GaBP2 [P3m1, trigonal], (0001)-plane biaxial strain: +2% by SevenNet-l3i5 (machine-learned potential) => energy relative to the unstrained structure 6.746 meV per atom, average of the two in-plane principal stresses (tension taken as positive) 3.268 GPa
HfSiC2 [P-4m2, tetragonal], (001)-plane biaxial strain: -2% by r²SCAN => energy relative to the unstrained structure 9.467 meV per atom, average of the two in-plane principal stresses (tension taken as positive) -5.910 GPa
LiF, (111)-plane biaxial strain: -2% by PET-MAD-S 1.6 (machine-learned potential) => energy relative to the unstrained structure 3.582 meV per atom, average of the two in-plane principal stresses (tension taken as positive) -3.713 GPa
graphite (C) [P63/mmc], +1% biaxial strain in the (0001) plane by GFN1-xTB (tight binding) => energy relative to the unstrained structure 7.784 meV per atom, average of the two in-plane principal stresses (tension taken as positive) 14.24 GPa